When Hf1 Ir2 Sc1 [Cmmm] is calculated with HSE03, the mean atomic volume is 17.1 Å³ per atom.

When Cu1 Sc3 [Immm] is calculated with r2SCAN+D3(BJ), the mean atomic volume is 20.3 Å³ per atom.

We ran r²SCAN on Pt2 Ti1 V5 [P4̄m2] and found that its mean atomic volume is 14.0 Å³ per atom.

When As3 P1 Si2 Zn2 [C2] is calculated with HSE06, the mean atomic volume is 20.9 Å³ per atom.